Calculations on trigonal Mg3Cd3Se2Te4 in #156 with PBEsol+D3(BJ) (remark: doubtful: it includes the strain energy of another functional's geometry) yield an energy of formation of -0.61 eV per atom.

Calculations on tetragonal Nb-Ta-W-Mo compound NbTaW2Mo4 in #123 with GGA-PBEsol yield an energy of formation of -0.12 eV per atom.

Calculations on rhombohedral scandium sulfide Sc4S3 in #166 with HSE (remark: doubtful: it includes the strain energy of another functional's geometry) yield an energy of formation of -1.77 eV per atom.

Calculations on trigonal Nb5VCN5 in #156 with PET-OMat-S (machine-learned potential) yield an energy of formation of -0.98 eV per atom.

Calculations on tetragonal HfZrGe2O8 in #82 with r²SCAN (remark: doubtful: it includes the strain energy of another functional's geometry) yield an energy of formation of -2.87 eV per atom.

With MACE-MPA-0 (machine-learned potential), we obtain for CsKRb2Li4Te4 in I4mm an energy of formation of -1.08 eV per atom.

Calculations on rhombohedral sodium strontium lead bromide Na2SrPbBr6 in #146 with PET-OMAD-S (machine-learned potential) yield an energy of formation of -1.64 eV per atom.

Calculations on tetragonal rubidium gold bromide Rb3AuBr2 in #139 with GGA-PBEsol yield an energy of formation of -1.25 eV per atom.

Calculations on InGaSe2 in R3m with r2SCAN+D4 (remark: doubtful: it includes the strain energy of another functional's geometry) yield an energy of formation of -0.65 eV per atom.

Calculations on monoclinic hafnium zirconium tungsten nitride HfZr2WN4 in #10 with PET-OMat-S (machine-learned potential) yield an energy of formation of -1.34 eV per atom.

Calculations on monoclinic Pt3TeS2Se3 in #8 with r2SCAN+D3(BJ) yield an energy of formation of -0.44 eV per atom.

Calculations on LaAu2Sn2 in P21/m with BEEF-vdW yield an energy of formation of -0.56 eV per atom.

Calculations on tetragonal Ti-Re compound Ti5Re3 in #123 with r²SCAN yield an energy of formation of -0.35 eV per atom.

Calculations on cubic Rb-Na-Bi compound RbNa2Bi in #225 with r2SCAN+D3(BJ) yield an energy of formation of -0.53 eV per atom.

Calculations on monoclinic potassium rubidium aluminum telluride KRbAl2Te4 in #10 with PET-OMAD-S (machine-learned potential) yield an energy of formation of -0.72 eV per atom.

Calculations on orthorhombic francium nickel hydride FrNiH in #63 with HSE yield an energy of formation of 0.07 eV per atom.

With r²SCAN, we obtain for monoclinic CsRb3HFBr2 in #6 an energy of formation of -1.79 eV per atom.

With r²SCAN, we obtain for triclinic InGa3S4Te2 in #1 an energy of formation of -0.66 eV per atom.

Calculations on tetragonal yttrium tantalum niobium silicide Y2TaNbSi2 in #115 with HSE (remark: doubtful: it includes the strain energy of another functional's geometry) yield an energy of formation of -0.72 eV per atom.

With PET-OMat-S (machine-learned potential), we obtain for orthorhombic Y-Pt-Ag compound Y2PtAg in #38 an energy of formation of -0.81 eV per atom.

Calculations on rhombohedral Al5P3Sb2 in #160 with r2SCAN+D3(BJ) yield an energy of formation of -0.44 eV per atom.

Calculations on monoclinic GaAlSSe2 in #9 with HSE yield an energy of formation of -0.89 eV per atom.

Calculations on CdZnSe2 in Cm with r2SCAN+SOC yield an energy of formation of -0.79 eV per atom.

With WC, we obtain for MgY2HfO6 in R-3 (remark: doubtful: it includes the strain energy of another functional's geometry) an energy of formation of -3.47 eV per atom.